Calculated properties

Calculations on the 197Au Mössbauer spectrum of AuSbS [P213] with r²SCAN yield an electric quadrupole splitting at the gold nucleus of -0.17 mm/s, an electric field gradient Vzz at Au of -1.62 ×10²¹ V/m² and an asymmetry parameter of the electric field gradient at Au of 0.00.

With r²SCAN, we obtain for amorphous Co0.76Zr0.19Cr0.05 (remark: a learned potential made the glass; the density missed its lab check) a mean coordination by solid-angle shells of 12.410 and a mean bond length by solid-angle shells of 2.652 Å.

Calculations on SrCu3Sn4O12 [Im-3] (evaluated at temperature T = 300 K) with r²SCAN yield a lattice component of thermal conductivity (κl) of 14 W/(m·K), a lattice thermal conductivity at a grain size of 100 nm of 7.7 W/(m·K) and a thermal diffusivity of the lattice of 5.1 mm²/s.

Calculations on Ni2RhPt [I4/mmm] with r²SCAN yield an electric field gradient Vzz at Rh of 1.04 ×10²¹ V/m², an electric field gradient Vzz at Pt of 2.79 ×10²¹ V/m² and an asymmetry parameter of the electric field gradient at Pt of 0.00.

Calculations on Fe(C4H4N8)(SCN)2·2H2O [P-1] with r2SCAN+SOC (remark: The undoped crystal's own electrons and holes change the coefficient by 10 μV/K or more up to 10¹⁹ per cm³ at 600 K and up to 10²⁰ at 900 K, and the second set's often at heavier doping and lower temperature too. Those values hang on the gap, and on giving electrons and holes the same relaxation time. r2SCAN usually makes a gap too narrow; The holes are so heavy that they may hop rather than move in bands, which the calculation assumes) yield an intrinsic conductivity normalised by the relaxation time τ at 300 K of 1.2e-05 ×10¹⁸ per Ω m s.

Calculations on substitutional S on the N site (S_N) in Ca4TiN4 [P-1] (Wyckoff 2i, x = 0.12, y = 0.17, z = 0.57, growth conditions giving the defect its lowest formation energy) with r2SCAN with HSE06 band edges (remark: further charges may be stable) yield a defect formation energy ΔHD,q (q = +1, EF = EV) of -0.54 eV.

Calculations on BaAu2ZnSn [I-4m2] with r²SCAN yield an electric field gradient Vzz at Au of 20.0 ×10²¹ V/m² and an asymmetry parameter of the electric field gradient at Au of 0.14.

Calculations on substitutional Nb on the Mo site (Nb_Mo) in rocksaline MgMoN2 (at the defect's most favorable μ limit) with r2SCAN with HSE06 band edges yield a defect formation energy ΔHD,q (q = 0, EF = EV) of 0.00 eV and a defect formation energy ΔHD,q (q = -1, EF = EV) of 0.03 eV.